First-principles data

Formula & Space group & Functional & Remark & Bulk modulus [GPa] \\
\hline
PtS3Se3Sn2 & P3m1, trigonal & PBEsol+D3(BJ) & doubtful: it relaxed to a cell whose proportions differ from the given one's by over 8% & 56 \\